Q: What does TASK give for a Ga vacancy near the interface of SiO2 on the polar faces of Al0.25Ga0.75N (0.8 Å into the Al0.25Ga0.75N from interface 1, the metal face, (0001), of Al0.25Ga0.75N against SiO2, at a site bonded to 3 N + 1 O) (remark: one site in one model; one charge is only metastable; the defect moves or rebonds away from this site; includes a wider rearrangement of the stack; not converged with the cell's size; the same calculation in HSE06 missed its lab check)?
A: The transition level above valence band of Al0.25Ga0.75N (+4/+3) is -0.96 eV.

Q: What does HSE give for an Al vacancy near the Si$_3$N$_4$/polar-Al$_{0.25}$Ga$_{0.75}$N interfaces (IF 1, metal-face (0001) Al$_{0.25}$Ga$_{0.75}$N against Si$_3$N$_4$, depth 3.2 Å in Al$_{0.25}$Ga$_{0.75}$N, NN: 4 N) (remark: one site in one model; a nearby site is lower; a lower state of another sort isn't counted; the defect moves or rebonds away from this site; this method missed its lab check)?
A: The transition level above valence band of Al0.25Ga0.75N (-2/-3) is 2.27 eV, the transition level below conduction band of Al0.25Ga0.75N (-2/-3) is 1.46 eV, the transition level above valence band of amorphous Si3N4 (-2/-3) is 1.48 eV and the transition level below conduction band of amorphous Si3N4 (-2/-3) is 2.96 eV.

Task: estimate the TASK result for an N vacancy near the interface of Al2O3 on Al0.25Ga0.75N(0001) (0.9 Å into the Al0.25Ga0.75N from interface 2, the N face, (000-1), of Al0.25Ga0.75N against Al2O3, at a site bonded to 1 Al + 3 Ga) (remark: one site in one model; the defect moves or rebonds away from this site; includes a wider rearrangement of the stack; not converged with the cell's size; the same calculation in HSE06 missed its lab check).
Answer: transition level above valence band of Al0.25Ga0.75N (+3/+1) 0.47 eV